When monoclinic Ta$_{4}$VCN$_{4}$ (space group Cm) (under uniaxial strain of -3% in the [001] direction) is calculated with r2SCAN meta-GGA, the largest C–ligand distance in the first coordination shell is 2.249 Å and the average strain perpendicular to the loading direction is 0.780 %.

We ran DFT (PBEsol) on trigonal AlIn$_{2}$N$_{3}$ (space group P$\bar{3}$m1) and found that its calculated electronic band gap is 0.90 eV.